Compound & Symmetry & System & Theory & Result \\
\hline
Co$_3$ZnSi$_5$ & P3m1 & +3.6% (0001) biaxial strain, out-of-plane dimension fixed & GFN1-xTB (tight binding) & energy relative to the unstrained cell 32.61 meV/atom; mean in-plane stress, positive in tension 9.165 GPa \\
LiC & P6$_3$/mmc & - & PET-OMat-S (machine-learned potential) & energy relative to the Immm structure 2061 meV/atom \\